Computed values

According to optB88-vdW//rev-vdW-DF2, the reaction cyclo[C(CH3)CH2CH2CH2CH]* → cyclo[C(CH3)CH2CH2CHCH]* + H* on Ru(0001) (remark: not checked against measurements) has a reaction energy (each species adsorbed separately) of -0.37 eV.
According to RPBE//rev-vdW-DF2, the reaction SiHF* → SiF* + H* on Ir(111) (remark: not checked against measurements) has a reaction energy (each species adsorbed separately) of -0.78 eV.
At the RPBE//rev-vdW-DF2 level, the reaction AlH2(N(CH3)2)* → AlH2* + N(CH3)2* on Mo(110) (remark: this method puts whole depositions too far uphill) shows a reaction energy (each species adsorbed separately) of -0.04 eV.
At the r2SCAN+rVV10 level, the reaction [CHO2]* + MoO2Cl2 → Cl* + [CHO2]MoO2Cl at a full inhibitor layer of HCOOH (bound by HCOOH + OH* → CHO2* + H2O; 4.1 per nm²) on amorphous SiO2 with 4.1 OH per nm² (1.45 nm² cell) (remark: not checked against measurements; one patch of a glass that a learned potential made; the slab has a lower form) shows a reaction energy (from the separated reactants to the adsorbed products) of -0.29 eV and a reaction energy (from the separated reactants to the separated products) of 0.37 eV.
At the RPBE//rev-vdW-DF2 level, Al(CH3)3I* → Al(CH3)2I* + CH3* on Cu(111) (remark: this method puts whole depositions too far uphill; an adsorbate has partly split) shows a reaction energy (each species adsorbed separately) of 0.02 eV.
At the r2SCAN+rVV10//rev-vdW-DF2 level, the reaction CNH2* → NH2* + C* on Si-terminated tetragonal WSi2(112) (remark: not checked against measurements; the surface itself rearranges) shows a reaction energy (each species adsorbed separately) of -0.57 eV.
At the rev-vdW-DF2 level, Co(PF3)2* → Co(PF3)* + PF3* on Co(0001) (remark: this method puts whole depositions too far uphill; a bond is so stretched that an adsorbate may be little more than its pieces; a ligand is bound by another atom than usual) shows a reaction energy (each species adsorbed separately) of -0.12 eV.
At the rev-vdW-DF2 level, the reaction Rh(EtCp)(chd)* → Rh(cyclo[CH2CHCHCHCHCH])(EtCp)* + H* on Rh(111) (chd: 1,3-cyclohexadiene) (remark: this method puts whole depositions too far uphill) shows a reaction energy (each species adsorbed separately) of -2.26 eV.
At the optB88-vdW//r2SCAN+rVV10 level, the reaction HfCl4 → HfCl3* + Cl* at a full inhibitor layer of butanethiol (bound by BuSH → C4H9* + S* + ½ H2; 2.7 per nm²), less one molecule per cell, on bare W(110) (1.48 nm² cell) (remark: not checked against measurements) shows a reaction energy (from the separated reactants to the adsorbed products) of -2.34 eV.
According to r2SCAN+rVV10, the reaction pyridine → C5H5N(H)* (in which the surface's O-H bond parts, with what it took from the surface in brackets) on amorphous Ta2O5 with 4.7 OH per 100 Å² of surface (1.27 nm² cell) (remark: not checked against measurements; one patch of a glass that a learned potential made; the product isn't quite the equation's; the slab has a lower form) has a reaction energy (from the separated reactants to the adsorbed products) of -1.20 eV.
At the rev-vdW-DF2 level, the ring-opening step cyclo[CCHCHCHCHCH]* → CHCHCHCHCCH* on N/Ti-terminated TiN(100) (remark: not checked against measurements) shows a reaction energy (each species adsorbed separately) of 2.03 eV.